Calculated properties

tetragonal Nb₂TcH in I4/mcm was studied in DFT (r2SCAN), where its net magnetization equals 0.00 μ_B/atom.
Within DFT (r2SCAN), orthorhombic YCuMgS₃ in Cmcm is found to have a calculated Kane energy EP of the lowest direct interband transition of 0.10 eV.